Computed values

Formula & Case & Theory & Remark & Result \\
\hline
Ru(0001)-(2×2) with 0.25 ML of O in hcp sites & surface Ru atom (bonded to H and 9 Ru, and to Si of the adsorbate; 1.1 Å below the adsorbate-free surface's top heavy atom) beside reacted SiH2I2 (split into HISi (on O and Ru), H (on Ru) and I (on Ru)), coverage 0.99 per nm² & r2SCAN ΔSCF on r2SCAN+rVV10 geometries & its lab check passed, but had no case like this; other products may be lower & core-level Ru 3d5/2 binding energy (from the Fermi level, calibrated to one measured line) 279.72 eV; core-level Ru 3d5/2 binding-energy shift (relative to the substrate's own line) -0.28 eV; initial-state part of the Ru 3d5/2 shift (relative to the substrate's own line) -0.33 eV; final-state (screening) part of the Ru 3d5/2 shift (relative to the substrate's own line) 0.05 eV \\
RuAl(110) (clean surface) & surface Ru atom (bonded to 6 Al and 4 Ru, and to Cl and Hf of the adsorbate; 0.2 Å above the adsorbate-free surface's top heavy atom) beside reacted HfCl4 (split into Cl3Hf (on Al and Ru) and Cl (on Al and Ru)), coverage 1.00 per nm² & r2SCAN ΔSCF on r2SCAN+rVV10 geometries & its lab check passed, but had no case like this; its calibration, in a metal, may not carry over; other products may be lower & core-level Ru 3d5/2 binding energy (from the Fermi level, calibrated to one measured line) 278.82 eV \\